DFT results

rhombohedral In₂Ga₂N₃Sb (R3m) by HSE06 => density of states within about 0.2 eV of the Fermi energy 0.110 states/eV per atom
hexagonal ScAlSi (P6̄2m) by optB88-vdW => density of states within about 0.2 eV of the Fermi energy 0.439 states/eV per atom